First-principles data

1. Y$_2$SeO$_5$ [No. 39]: HSE06+D3(BJ) formation energy -2.73 eV atom⁻¹